[r²SCAN+rVV10] bare TiN(100), F atom (bonded to C, and to Ti of the surface; one of 2 alike) of intact adsorbed CH2F2, coverage 0.86 per nm²: bond length d(F-C) = 1.37 Å, r(F_ads–Ti_surf) = 2.54 Å, height above the topmost non-hydrogen atom of the adsorbate-free surface = 2.4 Å
[HSE06 at r²SCAN's lattice] 4H-silicon carbide, nearest-neighbor F_i–Ti_Si pair, polytype 4H, +1 charge state, near-C_3v site symmetry: F-C bond distance at the defect site = 1.418 Å